AlMe3 adsorbed on dried amorphous SiO2, with strained, exposed Si and 1.4 free OH per nm², coverage 0.69 per nm², reacted: split into AlC2H6 (on O) and CH3 (on Si), 1 Al-C bond opened; ωB97M-V//r2SCAN+rVV10 (remark: the same calculation in r2SCAN+rVV10 missed its lab check; one small patch, and a learned potential made the glass; counts from the monomer, though the vapour can be largely dimers; the surface is metastable, as it has a lower form; other products may be lower); reactive adsorption energy from the gas (negative if exothermic) -3.87 eV
hexafluorobutadiene adsorbed on Si(100)-(2×1), with one H on each dimer atom, coverage 0.85 per nm², reacted: split into C4F5 (on Si) and F (on Si), 1 C-F bond opened; ωB97M-V//r2SCAN+rVV10 (remark: not checked against measurements; other products may be lower); reactive adsorption energy from the gas (negative if exothermic) -2.65 eV